DFT results

AsGa (No. 216) (relaxed [100] tensile loading at a fixed hydrostatic pressure of 4 GPa, with the pressurized crystal as the stress and strain reference) was studied in r2SCAN meta-GGA, where its dilatation at 30% applied strain in tension equals 13.5 % and its dilatation at 32.5% applied strain in tension equals 13.6 %.